First-principles data

crystal; system; method; remark; a_iso(¹¹⁹Sn) [MHz]; axial component b of the tin-119 hyperfine tensor (A∥ = A_iso + 2b) [MHz]
cassiterite (tin(IV) oxide); Y_Sn defect, charge 0, spin 1/2, about Cs symmetry, nucleus: Sn with 6 O at 1.99 to 2.14 Å, 2.14 Å from the atom with the most spin; DD-PBE0 on HSE06 geometries; the isotropic part lacks core polarization; 119; 4.47